Computed values

α-cristobalite SiO2(101) with a single-silanol density of 4.9 nm⁻², band of the Si-O stretch of O bonded to Ge and Si (mixed with the bend of OH bonded to Ge; Ge-O stretch of O bonded to Ge and Si; 2 modes per cell) at the reacting site before the step Ge-O-H* + HfCl4 → Ge-O-HfCl3* + HCl (earlier: GeCl4 binds at O-H and loses Cl as HCl, then H2O replaces the grafted group's Cl with OH, releasing HCl (three times)), computational cell 1.6 nm² in area by PBEsol -> mean length of the bonds involved in the stretch 1.613 Å